{"compound": "Ba16Hf7ZrO32", "space_group": "P4/mmm, no. 123", "method": "PBE0", "theoretical band gap [eV]": 5.6}
{"compound": "Rb2UO4", "space_group": "I4/mmm, no. 139", "method": "r²SCAN+rVV10", "incompressibility [GPa]": 65}
{"compound": "CaB2C6", "space_group": "Fmm2, no. 42", "method": "HSEsol", "theoretical smallest direct gap [eV]": 1.01, "density ρ [g cm⁻³]": 2.20, "energy above the lowest-energy combination of other phases [meV/atom]": 44}
{"compound": "AgCd2GaSe2S2", "space_group": "Cm, no. 8", "method": "r²SCAN+rVV10", "modulus of elasticity in shear [GPa]": 15, "elastic modulus (E) [GPa]": 41}
{"compound": "ytterbium gallium garnet (Yb3Ga5O12)", "method": "HSE06", "cell volume per atom [Å³ per atom]": 11}
{"compound": "Li4Sn3S8", "space_group": "R-3m, no. 166", "method": "r2SCAN", "incompressibility [GPa]": 46}
{"compound": "NdAg2Zn3", "space_group": "P6/mmm", "method": "r2SCAN", "incompressibility [GPa]": 90}
{"compound": "Fe5Al3", "space_group": "Im-3m", "system": "(110) surface", "method": "r2SCAN", "γ_surf [J m⁻²]": 1.9}
{"compound": "CaAg8Zn15Ga8S32", "space_group": "I-4, no. 82", "method": "r²SCANh", "total magnetic moment per atom [μB per atom]": 0.0}
{"compound": "KCu2NbSe4", "space_group": "Ama2, no. 40", "method": "r²SCAN+rVV10", "density ρ [g cm⁻³]": 4.72, "energy above the lowest-energy combination of other phases [meV/atom]": -3, "E_coh [eV atom⁻¹]": 4.17}
{"compound": "MnSnO3", "space_group": "R3c", "method": "r²SCAN+U+rVV10", "largest atom-resolved magnetic moment [Bohr magnetons]": 4.16, "μ0M [T]": 0.00, "energy of the lowest non-ferromagnetic order relative to the ferromagnetic state [meV per magnetic atom]": -18}
{"compound": "Ta6Mo (1 0 0)", "space_group": "C2/m, no. 12", "method": "r²SCAN+rVV10", "work function φ [eV]": 4.2}